Relaxed structures from a DFT study of the reaction SiH2Cl* → SiHCl* + H* (decomposition of an adsorbed fragment; the group's H moves to a surface Si atom that is two bonds from its site) at the two atoms of one dimer (Si-SiH2Cl and Si-Cl) on otherwise clean Si(001)-2×1, strained by +1.5% in its plane

They can include metastable forms and reference structures, such as a clean host or a free molecule. Learned potentials proposed many of the starting structures, and made any amorphous part.

A slab (Cl2H34Si113), relaxed in r2SCAN+rVV10 with the first 64 atoms held:
149
Lattice="15.6054 0 0 0 15.6054 0 0 0 25" pbc="T T F"
H 1.951 0.807 6
H 5.852 0.807 6
H 9.753 0.807 6
H 13.655 0.807 6
H 1.951 3.094 6
H 5.852 3.094 6
H 9.753 3.094 6
H 13.655 3.094 6
H 1.951 4.708 6
H 5.852 4.708 6
H 9.753 4.708 6
H 13.655 4.708 6
H 1.951 6.996 6
H 5.852 6.996 6
H 9.753 6.996 6
H 13.655 6.996 6
H 1.951 8.61 6
H 5.852 8.61 6
H 9.753 8.61 6
H 13.655 8.61 6
H 1.951 10.897 6
H 5.852 10.897 6
H 9.753 10.897 6
H 13.655 10.897 6
H 1.951 12.511 6
H 5.852 12.511 6
H 9.753 12.511 6
H 13.655 12.511 6
H 1.951 14.798 6
H 5.852 14.798 6
H 9.753 14.798 6
H 13.655 14.798 6
Si 1.951 1.951 6.955
Si 5.852 1.951 6.955
Si 9.753 1.951 6.955
Si 13.655 1.951 6.955
Si 1.951 5.852 6.955
Si 5.852 5.852 6.955
Si 9.753 5.852 6.955
Si 13.655 5.852 6.955
Si 1.951 9.753 6.955
Si 5.852 9.753 6.955
Si 9.753 9.753 6.955
Si 13.655 9.753 6.955
Si 1.951 13.655 6.955
Si 5.852 13.655 6.955
Si 9.753 13.655 6.955
Si 13.655 13.655 6.955
Si 0 1.951 8.3
Si 3.901 1.951 8.3
Si 7.803 1.951 8.3
Si 11.704 1.951 8.3
Si 0 5.852 8.3
Si 3.901 5.852 8.3
Si 7.803 5.852 8.3
Si 11.704 5.852 8.3
Si 0 9.753 8.3
Si 3.901 9.753 8.3
Si 7.803 9.753 8.3
Si 11.704 9.753 8.3
Si 0 13.655 8.3
Si 3.901 13.655 8.3
Si 7.803 13.655 8.3
Si 11.704 13.655 8.3
Si 3.963 0.002 9.645
Si 15.578 0.001 9.649
Si 3.914 3.894 9.636
Si 7.763 3.897 9.635
Si 11.749 3.889 9.624
Si 15.568 3.899 9.64
Si 3.939 7.812 9.626
Si 7.775 7.807 9.628
Si 11.771 7.813 9.623
Si 15.585 7.805 9.634
Si 15.555 11.702 9.646
Si 7.785 0.005 9.657
Si 11.729 0.009 9.666
Si 3.924 11.701 9.655
Si 7.753 11.7 9.651
Si 11.706 11.696 9.658
Si 9.784 7.83 10.837
Si 1.936 3.902 10.904
Si 9.765 3.875 10.854
Si 1.966 7.804 10.88
Si 1.928 11.702 10.905
Si 9.716 11.674 10.934
Si 1.978 15.603 10.879
Si 9.751 0.028 10.953
Si 5.85 7.826 11.048
Si 5.879 0.004 11.105
Si 13.66 0.004 11.097
Si 5.828 3.879 11.053
Si 13.652 3.891 11.069
Si 13.679 7.807 11.071
Si 5.84 11.701 11.101
Si 13.629 11.704 11.081
Si 9.844 5.857 12.042
Si 1.952 1.941 12.194
Si 1.944 5.866 12.194
Si 1.921 9.74 12.197
Si 9.693 9.702 12.244
Si 9.718 13.648 12.217
Si 1.95 13.662 12.196
Si 9.725 2.002 12.275
Si 13.697 5.846 12.439
Si 5.834 5.854 12.371
Si 5.841 1.964 12.507
Si 13.649 1.958 12.494
Si 5.869 9.743 12.499
Si 13.656 9.753 12.473
Si 5.843 13.653 12.502
Si 13.647 13.65 12.485
Si 7.967 5.869 13.38
Si 11.624 5.851 13.596
Si 3.777 1.829 13.727
Si 0.112 2.039 13.713
Si 11.585 1.951 13.742
Si 0.126 5.79 13.697
Si 3.816 5.888 13.672
Si 3.786 9.718 13.676
Si 11.587 9.688 13.696
Si 0.107 9.813 13.71
Si 7.9 13.549 13.743
Si 0.106 13.568 13.713
Si 11.576 13.708 13.712
Si 3.777 13.773 13.73
Si 7.871 2.083 13.811
Si 7.901 9.724 13.817
Si 0.999 0.001 14.447
Si 2.884 3.872 14.417
Si 2.867 11.737 14.426
Si 8.719 0.008 14.52
Si 10.641 11.687 14.456
Si 10.958 3.961 14.798
Si 10.922 7.725 14.84
Si 0.721 7.799 14.753
Si 10.959 0.016 14.95
Si 8.575 4.137 14.875
Si 8.518 7.623 14.86
Si 3.103 7.8 14.889
Si 0.668 3.912 15.071
Si 0.651 11.697 15.078
Si 8.436 11.666 15.11
Si 3.227 0 15.16
H 6.295 5.847 16.148
Si 7.779 5.871 16.325
H 3.621 7.798 16.286
Cl 11.673 7.678 16.778
Cl 8.15 5.878 18.355

A slab (Cl2H34Si113), relaxed in r2SCAN+rVV10 with the first 64 atoms held:
149
Lattice="15.6054 0 0 0 15.6054 0 0 0 25" pbc="T T F"
H 1.951 0.807 6
H 5.852 0.807 6
H 9.753 0.807 6
H 13.655 0.807 6
H 1.951 3.094 6
H 5.852 3.094 6
H 9.753 3.094 6
H 13.655 3.094 6
H 1.951 4.708 6
H 5.852 4.708 6
H 9.753 4.708 6
H 13.655 4.708 6
H 1.951 6.996 6
H 5.852 6.996 6
H 9.753 6.996 6
H 13.655 6.996 6
H 1.951 8.61 6
H 5.852 8.61 6
H 9.753 8.61 6
H 13.655 8.61 6
H 1.951 10.897 6
H 5.852 10.897 6
H 9.753 10.897 6
H 13.655 10.897 6
H 1.951 12.511 6
H 5.852 12.511 6
H 9.753 12.511 6
H 13.655 12.511 6
H 1.951 14.798 6
H 5.852 14.798 6
H 9.753 14.798 6
H 13.655 14.798 6
Si 1.951 1.951 6.955
Si 5.852 1.951 6.955
Si 9.753 1.951 6.955
Si 13.655 1.951 6.955
Si 1.951 5.852 6.955
Si 5.852 5.852 6.955
Si 9.753 5.852 6.955
Si 13.655 5.852 6.955
Si 1.951 9.753 6.955
Si 5.852 9.753 6.955
Si 9.753 9.753 6.955
Si 13.655 9.753 6.955
Si 1.951 13.655 6.955
Si 5.852 13.655 6.955
Si 9.753 13.655 6.955
Si 13.655 13.655 6.955
Si 0 1.951 8.3
Si 3.901 1.951 8.3
Si 7.803 1.951 8.3
Si 11.704 1.951 8.3
Si 0 5.852 8.3
Si 3.901 5.852 8.3
Si 7.803 5.852 8.3
Si 11.704 5.852 8.3
Si 0 9.753 8.3
Si 3.901 9.753 8.3
Si 7.803 9.753 8.3
Si 11.704 9.753 8.3
Si 0 13.655 8.3
Si 3.901 13.655 8.3
Si 7.803 13.655 8.3
Si 11.704 13.655 8.3
Si 3.957 0.003 9.64
Si 15.578 0 9.648
Si 3.917 3.895 9.633
Si 7.759 3.901 9.637
Si 11.747 3.889 9.624
Si 15.563 3.897 9.628
Si 3.944 7.81 9.619
Si 7.773 7.806 9.624
Si 11.764 7.816 9.633
Si 15.595 7.806 9.635
Si 15.548 11.704 9.636
Si 7.793 0.006 9.662
Si 11.723 0.008 9.681
Si 3.926 11.7 9.653
Si 7.762 11.698 9.658
Si 11.712 11.695 9.659
Si 1.93 3.9 10.882
Si 9.764 3.887 10.855
Si 1.98 7.806 10.881
Si 9.771 7.841 10.853
Si 1.921 11.705 10.882
Si 9.73 11.666 10.943
Si 1.975 15.603 10.881
Si 9.748 0.02 10.994
Si 5.85 7.821 11.042
Si 5.874 0.004 11.088
Si 5.825 3.887 11.063
Si 13.655 3.887 11.062
Si 13.691 7.813 11.069
Si 5.842 11.69 11.105
Si 13.635 11.703 11.081
Si 13.667 15.599 11.101
Si 9.837 5.863 12.045
Si 1.949 1.949 12.185
Si 1.972 5.853 12.183
Si 1.947 9.754 12.188
Si 9.749 13.621 12.248
Si 1.947 13.654 12.189
Si 9.716 2.027 12.29
Si 9.717 9.712 12.261
Si 13.729 5.846 12.422
Si 5.814 5.864 12.388
Si 5.832 1.958 12.495
Si 13.678 1.958 12.483
Si 5.849 9.723 12.503
Si 13.669 9.753 12.474
Si 13.659 13.641 12.492
Si 5.834 13.659 12.478
Si 7.956 5.878 13.383
Si 11.66 5.889 13.57
Si 3.772 1.844 13.715
Si 11.626 1.906 13.739
Si 0.129 2.055 13.719
Si 0.146 5.748 13.706
Si 3.804 5.957 13.708
Si 3.778 9.645 13.712
Si 11.601 9.742 13.685
Si 0.119 9.858 13.718
Si 0.118 13.547 13.719
Si 7.885 13.599 13.71
Si 11.596 13.639 13.719
Si 3.777 13.757 13.714
Si 7.849 2.062 13.811
Si 7.888 9.662 13.797
Si 2.918 3.905 14.432
Si 1.005 7.805 14.433
Si 2.911 11.7 14.441
Si 0.995 15.6 14.439
Si 8.761 0.016 14.47
Si 10.863 3.946 14.522
Si 10.971 7.755 14.833
Si 10.929 11.676 14.794
Si 8.528 4.124 14.868
Si 8.565 7.606 14.862
Si 8.556 11.653 14.919
Si 10.99 15.587 14.953
Si 0.691 3.906 15.131
Si 3.233 7.799 15.129
Si 0.683 11.701 15.134
Si 3.223 15.603 15.134
H 6.338 5.851 16.2
Si 7.825 5.879 16.343
H 8.06 11.708 16.323
Cl 11.704 7.666 16.778
Cl 8.26 5.861 18.358

A slab (Cl2H34Si113), relaxed in r2SCAN+rVV10 with the first 64 atoms held:
149
Lattice="15.6054 0 0 0 15.6054 0 0 0 25" pbc="T T F"
H 1.951 0.807 6
H 5.852 0.807 6
H 9.753 0.807 6
H 13.655 0.807 6
H 1.951 3.094 6
H 5.852 3.094 6
H 9.753 3.094 6
H 13.655 3.094 6
H 1.951 4.708 6
H 5.852 4.708 6
H 9.753 4.708 6
H 13.655 4.708 6
H 1.951 6.996 6
H 5.852 6.996 6
H 9.753 6.996 6
H 13.655 6.996 6
H 1.951 8.61 6
H 5.852 8.61 6
H 9.753 8.61 6
H 13.655 8.61 6
H 1.951 10.897 6
H 5.852 10.897 6
H 9.753 10.897 6
H 13.655 10.897 6
H 1.951 12.511 6
H 5.852 12.511 6
H 9.753 12.511 6
H 13.655 12.511 6
H 1.951 14.798 6
H 5.852 14.798 6
H 9.753 14.798 6
H 13.655 14.798 6
Si 1.951 1.951 6.955
Si 5.852 1.951 6.955
Si 9.753 1.951 6.955
Si 13.655 1.951 6.955
Si 1.951 5.852 6.955
Si 5.852 5.852 6.955
Si 9.753 5.852 6.955
Si 13.655 5.852 6.955
Si 1.951 9.753 6.955
Si 5.852 9.753 6.955
Si 9.753 9.753 6.955
Si 13.655 9.753 6.955
Si 1.951 13.655 6.955
Si 5.852 13.655 6.955
Si 9.753 13.655 6.955
Si 13.655 13.655 6.955
Si 0 1.951 8.3
Si 3.901 1.951 8.3
Si 7.803 1.951 8.3
Si 11.704 1.951 8.3
Si 0 5.852 8.3
Si 3.901 5.852 8.3
Si 7.803 5.852 8.3
Si 11.704 5.852 8.3
Si 0 9.753 8.3
Si 3.901 9.753 8.3
Si 7.803 9.753 8.3
Si 11.704 9.753 8.3
Si 0 13.655 8.3
Si 3.901 13.655 8.3
Si 7.803 13.655 8.3
Si 11.704 13.655 8.3
Si 3.959 0.004 9.642
Si 3.921 3.894 9.636
Si 7.764 3.899 9.641
Si 11.749 3.89 9.623
Si 15.562 3.898 9.628
Si 3.946 7.81 9.62
Si 7.776 7.807 9.63
Si 11.765 7.816 9.633
Si 15.59 7.805 9.641
Si 15.548 11.703 9.634
Si 7.783 0.004 9.657
Si 11.72 0.007 9.675
Si 15.574 0.001 9.651
Si 3.927 11.701 9.653
Si 7.756 11.699 9.654
Si 11.713 11.695 9.654
Si 1.975 0 10.879
Si 1.929 3.901 10.879
Si 9.771 3.874 10.858
Si 1.981 7.805 10.878
Si 9.776 7.837 10.855
Si 1.919 11.704 10.879
Si 9.728 11.674 10.926
Si 9.737 0.023 10.968
Si 5.851 7.82 11.046
Si 5.873 0.009 11.097
Si 13.657 0.003 11.103
Si 5.829 3.885 11.068
Si 13.656 3.896 11.063
Si 13.683 7.81 11.079
Si 5.841 11.695 11.108
Si 13.636 11.7 11.077
Si 9.846 5.855 12.049
Si 1.949 1.951 12.186
Si 1.969 5.853 12.184
Si 1.944 9.754 12.187
Si 9.732 13.633 12.219
Si 1.945 13.655 12.187
Si 9.72 2.001 12.284
Si 9.713 9.719 12.252
Si 13.703 5.845 12.444
Si 5.825 5.862 12.393
Si 5.849 1.962 12.512
Si 13.665 1.969 12.489
Si 5.846 9.727 12.502
Si 13.657 9.756 12.481
Si 13.657 13.641 12.483
Si 5.84 13.66 12.489
Si 7.969 5.862 13.387
Si 11.627 5.852 13.601
Si 3.776 1.846 13.716
Si 11.606 2.003 13.738
Si 0.124 2.063 13.718
Si 0.137 5.748 13.705
Si 3.807 5.958 13.708
Si 3.775 9.644 13.713
Si 11.584 9.736 13.7
Si 0.114 9.857 13.719
Si 0.115 13.548 13.717
Si 7.9 13.623 13.716
Si 11.585 13.614 13.695
Si 3.775 13.759 13.716
Si 7.881 2.058 13.819
Si 7.886 9.672 13.795
Si 0.99 0.001 14.441
Si 2.916 3.907 14.436
Si 1.002 7.804 14.439
Si 2.903 11.701 14.442
Si 10.883 0.005 14.721
Si 8.598 0.016 14.753
Si 10.942 3.981 14.827
Si 10.961 7.747 14.83
Si 8.554 4.126 14.885
Si 8.554 7.609 14.866
Si 8.515 11.668 14.932
Si 10.915 11.673 14.855
Si 3.218 0 15.133
Si 0.689 3.91 15.132
Si 3.232 7.798 15.13
Si 0.676 11.703 15.133
H 6.301 5.878 16.172
Si 7.786 5.877 16.336
H 8.027 11.707 16.34
Cl 11.708 7.685 16.772
Cl 8.182 5.884 18.361

A slab (Cl2H34Si113), relaxed in r2SCAN+rVV10 with the first 64 atoms held:
149
Lattice="15.6054 0 0 0 15.6054 0 0 0 25" pbc="T T F"
H 1.951 0.807 6
H 5.852 0.807 6
H 9.753 0.807 6
H 13.655 0.807 6
H 1.951 3.094 6
H 5.852 3.094 6
H 9.753 3.094 6
H 13.655 3.094 6
H 1.951 4.708 6
H 5.852 4.708 6
H 9.753 4.708 6
H 13.655 4.708 6
H 1.951 6.996 6
H 5.852 6.996 6
H 9.753 6.996 6
H 13.655 6.996 6
H 1.951 8.61 6
H 5.852 8.61 6
H 9.753 8.61 6
H 13.655 8.61 6
H 1.951 10.897 6
H 5.852 10.897 6
H 9.753 10.897 6
H 13.655 10.897 6
H 1.951 12.511 6
H 5.852 12.511 6
H 9.753 12.511 6
H 13.655 12.511 6
H 1.951 14.798 6
H 5.852 14.798 6
H 9.753 14.798 6
H 13.655 14.798 6
Si 1.951 1.951 6.955
Si 5.852 1.951 6.955
Si 9.753 1.951 6.955
Si 13.655 1.951 6.955
Si 1.951 5.852 6.955
Si 5.852 5.852 6.955
Si 9.753 5.852 6.955
Si 13.655 5.852 6.955
Si 1.951 9.753 6.955
Si 5.852 9.753 6.955
Si 9.753 9.753 6.955
Si 13.655 9.753 6.955
Si 1.951 13.655 6.955
Si 5.852 13.655 6.955
Si 9.753 13.655 6.955
Si 13.655 13.655 6.955
Si 0 1.951 8.3
Si 3.901 1.951 8.3
Si 7.803 1.951 8.3
Si 11.704 1.951 8.3
Si 0 5.852 8.3
Si 3.901 5.852 8.3
Si 7.803 5.852 8.3
Si 11.704 5.852 8.3
Si 0 9.753 8.3
Si 3.901 9.753 8.3
Si 7.803 9.753 8.3
Si 11.704 9.753 8.3
Si 0 13.655 8.3
Si 3.901 13.655 8.3
Si 7.803 13.655 8.3
Si 11.704 13.655 8.3
Si 15.541 3.9 9.638
Si 3.954 7.794 9.628
Si 7.779 7.798 9.632
Si 11.777 7.791 9.624
Si 15.596 7.799 9.639
Si 3.914 11.711 9.635
Si 7.75 11.706 9.634
Si 11.745 11.718 9.623
Si 15.556 11.709 9.631
Si 3.964 15.603 9.647
Si 15.58 -0.001 9.65
Si 3.925 3.905 9.655
Si 7.748 3.908 9.657
Si 11.7 3.91 9.662
Si 7.785 15.602 9.656
Si 11.739 15.596 9.664
Si 9.79 7.778 10.838
Si 9.754 11.734 10.841
Si 1.979 -0.001 10.882
Si 1.916 3.898 10.879
Si 9.71 3.935 10.941
Si 1.984 7.798 10.881
Si 1.923 11.704 10.88
Si 9.756 15.582 10.941
Si 5.836 3.913 11.116
Si 13.623 3.898 11.086
Si 5.861 7.783 11.064
Si 13.689 7.798 11.073
Si 5.822 11.717 11.067
Si 13.648 11.718 11.069
Si 5.882 15.6 11.107
Si 13.666 15.6 11.103
Si 9.843 9.754 12.033
Si 1.945 1.949 12.189
Si 9.734 1.957 12.22
Si 1.942 5.847 12.187
Si 1.966 9.751 12.184
Si 1.946 13.653 12.189
Si 9.696 5.908 12.255
Si 9.738 13.612 12.255
Si 5.827 9.748 12.404
Si 13.698 9.761 12.439
Si 5.846 1.951 12.503
Si 13.648 1.953 12.495
Si 5.857 5.872 12.528
Si 13.662 5.851 12.475
Si 5.848 13.638 12.511
Si 13.643 13.646 12.502
Si 7.981 9.745 13.389
Si 11.619 9.771 13.588
Si 3.774 1.847 13.722
Si 11.579 1.863 13.732
Si 0.112 2.05 13.719
Si 7.906 2.048 13.745
Si 0.111 5.739 13.717
Si 11.593 5.915 13.703
Si 3.771 5.956 13.718
Si 3.801 9.649 13.71
Si 0.13 9.86 13.7
Si 0.114 13.544 13.718
Si 11.565 13.668 13.737
Si 3.774 13.756 13.72
Si 7.904 5.889 13.835
Si 7.887 13.526 13.814
Si 2.894 3.901 14.448
Si 0.986 7.799 14.425
Si 2.911 11.696 14.442
Si 0.991 15.599 14.444
Si 10.667 3.903 14.465
Si 8.797 15.595 14.486
Si 10.931 7.892 14.832
Si 8.526 8.006 14.88
Si 8.599 11.466 14.88
Si 10.998 11.651 14.858
Si 0.665 3.896 15.139
Si 8.459 3.934 15.099
Si 3.205 7.806 15.116
Si 0.68 11.695 15.131
Si 3.22 15.604 15.137
Si 11.018 15.578 15.057
H 11.514 11.569 16.256
Si 7.981 9.759 16.468
Cl 5.919 9.816 16.719
Cl 11.693 7.958 16.772
H 8.553 9.75 17.842

A slab (Cl2H34Si113), relaxed in r2SCAN+rVV10 with the first 64 atoms held:
149
Lattice="15.6054 0 0 0 15.6054 0 0 0 25" pbc="T T F"
H 1.951 0.807 6
H 5.852 0.807 6
H 9.753 0.807 6
H 13.655 0.807 6
H 1.951 3.094 6
H 5.852 3.094 6
H 9.753 3.094 6
H 13.655 3.094 6
H 1.951 4.708 6
H 5.852 4.708 6
H 9.753 4.708 6
H 13.655 4.708 6
H 1.951 6.996 6
H 5.852 6.996 6
H 9.753 6.996 6
H 13.655 6.996 6
H 1.951 8.61 6
H 5.852 8.61 6
H 9.753 8.61 6
H 13.655 8.61 6
H 1.951 10.897 6
H 5.852 10.897 6
H 9.753 10.897 6
H 13.655 10.897 6
H 1.951 12.511 6
H 5.852 12.511 6
H 9.753 12.511 6
H 13.655 12.511 6
H 1.951 14.798 6
H 5.852 14.798 6
H 9.753 14.798 6
H 13.655 14.798 6
Si 1.951 1.951 6.955
Si 5.852 1.951 6.955
Si 9.753 1.951 6.955
Si 13.655 1.951 6.955
Si 1.951 5.852 6.955
Si 5.852 5.852 6.955
Si 9.753 5.852 6.955
Si 13.655 5.852 6.955
Si 1.951 9.753 6.955
Si 5.852 9.753 6.955
Si 9.753 9.753 6.955
Si 13.655 9.753 6.955
Si 1.951 13.655 6.955
Si 5.852 13.655 6.955
Si 9.753 13.655 6.955
Si 13.655 13.655 6.955
Si 0 1.951 8.3
Si 3.901 1.951 8.3
Si 7.803 1.951 8.3
Si 11.704 1.951 8.3
Si 0 5.852 8.3
Si 3.901 5.852 8.3
Si 7.803 5.852 8.3
Si 11.704 5.852 8.3
Si 0 9.753 8.3
Si 3.901 9.753 8.3
Si 7.803 9.753 8.3
Si 11.704 9.753 8.3
Si 0 13.655 8.3
Si 3.901 13.655 8.3
Si 7.803 13.655 8.3
Si 11.704 13.655 8.3
Si 15.541 3.901 9.639
Si 3.954 7.794 9.626
Si 7.781 7.799 9.632
Si 11.776 7.792 9.626
Si 15.595 7.8 9.641
Si 3.913 11.711 9.635
Si 7.752 11.705 9.634
Si 11.745 11.717 9.625
Si 15.554 11.708 9.632
Si 3.963 15.603 9.645
Si 15.578 -0.001 9.651
Si 3.924 3.905 9.655
Si 7.749 3.907 9.655
Si 11.702 3.909 9.661
Si 7.786 15.602 9.655
Si 11.739 15.596 9.664
Si 9.791 7.78 10.843
Si 9.754 11.731 10.845
Si 1.977 0.001 10.88
Si 1.916 3.901 10.881
Si 9.712 3.932 10.938
Si 1.985 7.8 10.88
Si 1.922 11.705 10.88
Si 9.757 15.581 10.939
Si 5.836 3.911 11.113
Si 13.624 3.899 11.089
Si 5.861 7.781 11.059
Si 13.688 7.799 11.077
Si 5.822 11.718 11.063
Si 13.647 11.716 11.073
Si 5.881 15.601 11.103
Si 13.665 15.599 11.105
Si 9.849 9.754 12.046
Si 1.944 1.95 12.189
Si 9.734 1.955 12.219
Si 1.945 5.851 12.189
Si 1.968 9.753 12.185
Si 1.944 13.656 12.187
Si 9.698 5.904 12.251
Si 9.738 13.612 12.253
Si 5.827 9.748 12.396
Si 13.698 9.759 12.448
Si 5.847 1.95 12.501
Si 13.646 1.953 12.497
Si 5.856 5.87 12.521
Si 13.663 5.853 12.48
Si 5.845 13.641 12.504
Si 13.638 13.645 12.506
Si 7.975 9.74 13.387
Si 11.619 9.77 13.607
Si 3.775 1.849 13.72
Si 11.576 1.86 13.733
Si 7.906 2.045 13.743
Si 0.112 2.051 13.719
Si 0.117 5.748 13.722
Si 11.592 5.913 13.704
Si 3.776 5.959 13.717
Si 3.807 9.649 13.709
Si 0.135 9.855 13.706
Si 0.112 13.546 13.717
Si 11.56 13.663 13.744
Si 3.774 13.76 13.715
Si 7.902 5.883 13.822
Si 7.881 13.524 13.803
Si 2.898 3.904 14.447
Si 1.003 7.802 14.442
Si 2.913 11.699 14.436
Si 0.992 15.601 14.444
Si 10.665 3.9 14.464
Si 8.793 15.59 14.484
Si 10.928 7.884 14.843
Si 8.525 7.985 14.868
Si 8.586 11.473 14.879
Si 10.984 11.652 14.874
Si 3.22 0 15.135
Si 0.669 3.899 15.136
Si 8.456 3.932 15.096
Si 3.233 7.808 15.131
Si 0.685 11.697 15.126
Si 11.014 15.576 15.061
H 6.294 9.757 16.157
Si 7.778 9.743 16.33
H 11.493 11.576 16.273
Cl 11.687 7.937 16.778
Cl 8.164 9.741 18.357
